{"compound": "Hf₅ZrGa₂O₂", "space_group": "Amm2, #38", "method": "DFT-r2SCAN", "lattice parameter a [Å]": 8.635, "lattice parameter b [Å]": 3.406, "cell parameter along the c axis [Å]": 11.11, "mass per unit volume [g/cm^3]": 11.74, "average nearest-neighbour interatomic distance [Å]": 2.363}